When Ag4GaZn5 (P4/mmm, #123) is calculated with r²SCAN, the unscreened free-carrier plasma energy ħω_p is 8.42 eV, the lowest principal unscreened plasma frequency is 8.05 eV, the energy of the lowest plasmon mode is 10.45 eV, the plasmonic quality factor −ε_1/ε_2 at 633 nm is 1.9, the percentage of solar radiation absorbed by an opaque slab is 15 % and the T_lum (film thickness 10 nm) is 20 %. We ran r²SCAN on Fe3LaSi2 (P6_3/mmc, #194) and found that its unscreened free-carrier plasma energy ħω_p is 4.00 eV, its lowest principal unscreened plasma frequency is 3.33 eV, its energy of the lowest plasmon mode is 15.58 eV, its plasmonic quality factor −ε_1/ε_2 at 633 nm is 0.13, its percentage of solar radiation absorbed by an opaque slab is 44 % and its T_lum (film thickness 10 nm) is 30 %. When Nb7P4 (C2/m, #12) is calculated with r²SCAN, the unscreened free-carrier plasma energy ħω_p is 2.69 eV, the lowest principal unscreened plasma frequency is 2.49 eV, the energy of the lowest plasmon mode is 21.71 eV, the percentage of solar radiation absorbed by an opaque slab is 39 %, the T_lum (film thickness 10 nm) is 20 % and the spectral extent of optical hyperbolicity is 0.00 eV. We ran r²SCAN on Sc8Ti (I4/mmm, #139) and found that its unscreened free-carrier plasma energy ħω_p is 2.06 eV, its lowest principal unscreened plasma frequency is 2.00 eV, its energy of the lowest plasmon mode is 7.04 eV, its plasmonic quality factor −ε_1/ε_2 at 633 nm is 0.15, its percentage of solar radiation absorbed by an opaque slab is 46 % and its T_lum (film thickness 10 nm) is 35 %.